Computed values

compound & space group & method & remark & alloy formation enthalpy from the Cmmm parent compounds FeBiO$_{4}$ and FeSbO$_{4}$ [meV atom⁻¹] \\
\hline
orthorhombic Fe$_{2}$BiSbO$_{8}$ & Immm, no. 71 & PBEsol+U+SOC & not the ground state; doubtful: it includes the strain energy of another functional's geometry & 5.683 \\